First-principles data

crystal & case & method & distance between Cr and its 4 nearest Si neighbours [angstrom] & Cr–Si stretching force constant for the 4 nearest Si neighbors [eV/Å²] & distance between Cr and its 6 nearest Ge neighbours [angstrom] & Cr–Ge stretching force constant for the 6 nearest Ge neighbors [eV/Å²] \\
\hline
zincblende GeSi & chromium interstitial, ordered model, charge +1, 5 unpaired electrons & GGA-PBEsol & 2.50 & 4.0 & 2.81 & 1.3 \\